{"formula": "delafossite AgInO2", "sg": "R-3m, #166", "case": "ε_[11-20] = -1%, uniaxial", "xc": "SOGGA", "strain energy per atom [meV per atom]": 0.704, "longitudinal stress in uniaxial tension (+) or compression (−) [GPa]": -1.323}
{"formula": "ordered Cd0.25Hg0.25Zn0.5Se", "sg": "P3m1, #156", "case": "applied [11-20]–[1-100] shear of +4.5%", "xc": "GGA-PBEsol", "strain energy per atom [meV per atom]": 2.846, "σ_shear [GPa]": 0.792}
{"formula": "ordered Sr2Cd0.5Hg0.5As2", "sg": "Cm, #8", "case": "(001) plane strained biaxially by +1%, remaining dimensions unchanged", "xc": "GGA-PBEsol", "strain energy per atom [meV per atom]": 2.005, "half-trace of the in-plane stress tensor (compression negative) [GPa]": 1.124}
{"formula": "barium gold oxide (BaAu2O4)", "sg": "I41/a, #88", "case": "ε_[001] = +2.4%, uniaxial", "xc": "PET-OMAD-S+D3(BJ) (machine-learned potential)", "strain energy per atom [meV per atom]": 4.036, "longitudinal stress in uniaxial tension (+) or compression (−) [GPa]": 3.814}
{"formula": "ordered Si0.5Ge0.5", "sg": "P-4m2, #115", "case": "under uniaxial strain of +3% in the [100] direction, other dimensions fixed", "xc": "Tersoff (force field)", "strain energy per atom [meV per atom]": 9.786, "longitudinal stress in uniaxial tension (+) or compression (−) [GPa]": 4.830}
{"formula": "SnGe7C2", "sg": "I-4m2", "case": "+2% biaxial strain in the (100) plane, other dimensions held", "xc": "r²SCAN", "strain energy per atom [meV per atom]": 9.347, "half-trace of the in-plane stress tensor (compression negative) [GPa]": 3.777}
{"formula": "lead tin selenide (PbSn5Se6)", "sg": "C2/m, #12", "case": "applied [001]–[010] shear of +3.6%", "xc": "rev-vdW-DF2", "strain energy per atom [meV per atom]": 3.577, "σ_shear [GPa]": 1.155}
{"formula": "Fe-Cd-Ag compound FeCd2Ag", "sg": "P4/mmm, #123", "case": "+1% biaxial strain parallel to (001)", "xc": "HSE", "remark": "doubtful", "strain energy per atom [meV per atom]": 0.899, "half-trace of the in-plane stress tensor (compression negative) [GPa]": 0.275}
{"formula": "LiGaSSe", "sg": "I212121", "case": "-3% biaxial strain in the (010) plane, other dimensions held", "xc": "SevenNet-0 (machine-learned potential)", "strain energy per atom [meV per atom]": 10.74, "half-trace of the in-plane stress tensor (compression negative) [GPa]": -2.747}
{"formula": "cubic SeZn", "case": "ε_[110] = +4.5%, uniaxial", "xc": "GGA-PBEsol", "strain energy per atom [meV per atom]": 9.674, "longitudinal stress in uniaxial tension (+) or compression (−) [GPa]": 3.249}
{"formula": "As2K3Na6P", "sg": "Immm, #71", "case": "+3% biaxial strain parallel to (010)", "xc": "GGA-PBEsol", "strain energy per atom [meV per atom]": 5.229, "half-trace of the in-plane stress tensor (compression negative) [GPa]": 1.115}
{"formula": "Mg2C", "sg": "Fm-3m", "case": "+0.75% biaxial strain in the (110) plane", "xc": "GGA-PBEsol", "strain energy per atom [meV per atom]": 1.009, "half-trace of the in-plane stress tensor (compression negative) [GPa]": 1.632}
{"formula": "gray Se", "case": "ε_[0001] = +1%, uniaxial", "xc": "r²SCAN+D3(BJ)", "strain energy per atom [meV per atom]": 0.523, "longitudinal stress in uniaxial tension (+) or compression (−) [GPa]": 0.617}
{"formula": "CuAu-ordered CuInS2", "case": "+1% biaxial strain parallel to (100)", "xc": "MACE-MPA-0 (machine-learned potential)", "strain energy per atom [meV per atom]": 1.484, "half-trace of the in-plane stress tensor (compression negative) [GPa]": 1.079}
{"formula": "Hg5MgSe4Te2", "sg": "P3m1, #156", "case": "+2% biaxial strain parallel to (0001)", "xc": "r²SCAN", "strain energy per atom [meV per atom]": 5.910, "half-trace of the in-plane stress tensor (compression negative) [GPa]": 1.504}
{"formula": "ordered In0.4Al0.6N", "sg": "R-3m, #166", "case": "under uniaxial strain of +2% in the [11-20] direction, other dimensions fixed", "xc": "PET-OMAD-S (machine-learned potential)", "strain energy per atom [meV per atom]": 5.110, "longitudinal stress in uniaxial tension (+) or compression (−) [GPa]": 8.177}